At the r²SCAN level, Ce₂CuAgO₂S₂ in P2₁/m shows a magnetic moment of 0.22 μB per atom.
According to r2SCAN+rVV10, Co₅Ni in Cmmm (-0.8% uniaxial strain along [100]) has a magnetic moment of 1.66 μB per atom.
According to optB86b-vdW, Mg₃MnO₄ in Pmmm has a magnetic moment of 0.00 μB per atom.
At the PBEsol level, Co₂Rh₃Al₄ in Pmmm shows a magnetic moment of 0.41 μB per atom.
At the PBEsol level, OsMn₂Al₃ in P4/mmm shows a magnetic moment of 0.71 μB per atom.
According to r2SCAN+rVV10, CrPt₁₂Zn₃ in P4/mmm (-1.5% biaxial strain in the (001) plane) has a magnetic moment of 0.16 μB per atom.
At the PBEsol level, strontium ferromolybdate (Sr₂FeMoO₆) in I4/m shows a magnetic moment of 0.40 μB per atom. Experimentally, it has a saturation moment per atom of 0.36 μB (low temperature).
According to PBEsol, SnNi₅ in P6̄2m (remark: doubtful) has a magnetic moment of 0.06 μB per atom.
According to PBEsol, MnAl in P4/mmm (-0.75% uniaxial strain along [001]) has a magnetic moment of 1.14 μB per atom.
At the r²SCAN level, Co₃AuSn₂ in P3̄m1 (spins ferromagnetic) shows a magnetic moment of 0.49 μB per atom.
At the PBEsol+SOC level, FeCo₃ in Pm3̄m (on the lattice of TiCo3) shows a magnetic moment of 1.86 μB per atom.
At the PBEsol+SOC level, TaNb₂MoCo₈ in P3m1 (at 2.5 GPa) shows a magnetic moment of 0.13 μB per atom.
According to HSE12s, Gd₃In₅O₁₂ in Ia3̄d has a magnetic moment of 1.05 μB per atom.
At the BEEF-vdW level, LaCr2Si2 in I4/mmm (-0.8% uniaxial strain along [110]) shows a magnetic moment of 0.00 μB per atom.
At the PBEsol level, Mn₂Ru₂PdPt₅Ni₆ in Fmm2 shows a magnetic moment of 0.62 μB per atom.
According to PBEsol, CoNiFe₆ in Cmmm has a magnetic moment of 2.06 μB per atom.
At the r²SCAN level, BiVH₆ in R3̄ shows a magnetic moment of 0.25 μB per atom.
According to PBEsol, CrPt4Ag3 in I4/mmm has a magnetic moment of 0.36 μB per atom.
According to PBEsol, Mg2ZrMnN4 in P2/m has a magnetic moment of 0.37 μB per atom.
At the r²SCAN level, Sr₃LaRuZnO₈ in Amm2 shows a magnetic moment of 0.21 μB per atom.
At the HSE06 level, zircon-type gadolinium vanadate (+1.5% biaxial strain in the (100) plane) shows a magnetic moment of 1.17 μB per atom.
According to HSE06, BaCaIr₂O₈ in C2 has a magnetic moment of 0.17 μB per atom.
At the HSE06 level, Ba₂MnS₃ in Pnma (remark: not the ground state) shows a magnetic moment of 0.83 μB per atom.
At the r²SCAN level, Fe₃Cu₂ in P3̄m1 shows a magnetic moment of 1.72 μB per atom.
At the PBEsol level, Na₂CuF₄ in P2₁/c shows a magnetic moment of 0.14 μB per atom.
At the PBEsol level, Ta2Mn3Al in Cmmm (-2.4% biaxial strain in the (001) plane) shows a magnetic moment of 0.29 μB per atom.
At the PBEsol level, Gd₃SnC in Pm3̄m (on the lattice of Gd3SnO) shows a magnetic moment of 4.27 μB per atom.
At the HSE06 level, Fe₉Al₂Ga in C2/m (C2/m order) (remark: doubtful: the cells may be in different spin or electronic states, so their differences needn't come from the stated change) shows a magnetic moment of 2.00 μB per atom.
According to LDA, MnFeCo₂Ge₂ in Pmc2₁ has a magnetic moment of 0.96 μB per atom.
According to OFR2, Co₂AgAl₃ in P3m1 (on the lattice of Co2CuAl3) has a magnetic moment of 0.52 μB per atom.
According to r²SCAN, NaFeSb₂O₆ in R3 (remark: not the ground state) has a magnetic moment of 0.50 μB per atom.
According to PBEsol+SOC, UFe₂P₂ in P4/nmm (+1% biaxial strain in the (001) plane) has a magnetic moment of 0.01 μB per atom.